DFT results

r2SCAN, from the Fermi surface gives dititanium carbide (R-3m, No. 166) a direction-averaged plasma frequency of 3.75 eV. r2SCAN+rVV10, from the Fermi surface gives Cr3S4-type tricobalt tetraselenide a direction-averaged plasma frequency of 0.84 eV.